Simulation summary

- Si(100)-(2×1):F with one F on each dimer atom, etch step (*Ge)2SiF2 + HF(g) → (*Ge)SiF3 + *GeH (HF breaking the Si-Ge back bond; once the site has reacted with 1 F2; Ge in place of three of the site's Si neighbours), cell area 1.18 nm²: transition-state theory on RPBE//r²SCAN+rVV10 (remark: r2SCAN+rVV10 missed its lab check on barriers) log10 r (r in s⁻¹ per free site) from the gas phase at 1 Torr, 25 °C -18.6, log10 r (r in s⁻¹ per free site) from the gas phase at 1 Torr, 250 °C -9.6, log10 r (r in s⁻¹ per free site) from the gas phase at 1 Torr, 600 °C -4.8